Calculated properties

GGA-PBEsol gives orthorhombic PbZrSr2O6 (No. 53) an E_form of -2.58 eV/atom.
HSE gives cubic NbAlMg2O6 (No. 225) an E_form of -2.52 eV/atom.
DFT-LDA predicts that rhombohedral Nb2Sr3O8 (No. 166) (remark: doubtful: it includes the strain energy of another functional's geometry) has an E_form of -3.29 eV/atom.
MACE-MPA-0+D3(BJ) (machine-learned potential) predicts that monoclinic PtHfSSe3 (No. 6) has an E_form of -0.84 eV/atom.
DFT-LDA predicts that Mg2CuInSe4 (P1) (P1 order with 54% unlike pairs) (remark: doubtful: it includes the strain energy of another functional's geometry) has an E_form of -0.75 eV/atom.
HSE gives tetragonal Cu2Ag2Co (No. 139) (remark: doubtful: it includes the strain energy of another functional's geometry) an E_form of 0.09 eV/atom.
HSE predicts that In5AlN3As3 (P3m1) (remark: doubtful: it includes the strain energy of another functional's geometry) has an E_form of -0.06 eV/atom.
GGA-PBEsol predicts that tetragonal Al3Ni2Mn (No. 123) (remark: not the ground state) has an E_form of -0.54 eV/atom.
MACE-MPA-0 (machine-learned potential) gives orthorhombic V2TaC (No. 63) an E_form of -0.30 eV/atom.
GGA-PBEsol gives InB3PBi3 (Pmm2) an E_form of 0.55 eV/atom.
RPA@r2SCAN predicts that tetragonal VO2 (No. 141) has an E_form of -2.39 eV/atom. As measured, VO2 (P21/c) has a formation enthalpy of -172 kcal/mol, or -2.486 eV/atom (298 K).
GGA-PBEsol predicts that hexagonal In3AuPt2Y3 (No. 189) has an E_form of -0.95 eV/atom.
vdW-DF3-opt2 gives rhombohedral ScKSeTe (No. 160) (remark: doubtful: it includes the strain energy of another functional's geometry) an E_form of -1.50 eV/atom.
AM05 predicts that trigonal Sn3TiSSe7 (No. 156) (remark: doubtful: it includes the strain energy of another functional's geometry) has an E_form of -0.51 eV/atom.
RPA@r2SCAN predicts that tetragonal Pt3CuRh (No. 107) has an E_form of -0.01 eV/atom.
HSE gives orthorhombic AlAg7 (No. 69) an E_form of -0.03 eV/atom.
PET-OMat-S (machine-learned potential) predicts that trigonal Sn4Ru6Pd (No. 156) has an E_form of 0.12 eV/atom.
SevenNet-l3i5 (machine-learned potential) predicts that tetragonal Ga2Cd (No. 139) has an E_form of 0.05 eV/atom.
r²SCAN predicts that tetragonal CdPt2Cr (No. 123) has an E_form of -0.40 eV/atom.
HSE predicts that YRu (P63/mmc) has an E_form of -0.39 eV/atom.
HSE predicts that ZrNiSi2 (Pmn21) has an E_form of -0.69 eV/atom.
HSE predicts that orthorhombic Pd5Hf (No. 65) has an E_form of -0.78 eV/atom.
TM predicts that monoclinic SnTa2O6 (No. 12) (remark: doubtful: it includes the strain energy of another functional's geometry) has an E_form of -2.48 eV/atom.
PET-OMat-S+D3(BJ) (machine-learned potential) gives trigonal In2Mg2S3Te2 (No. 164) an E_form of -0.84 eV/atom.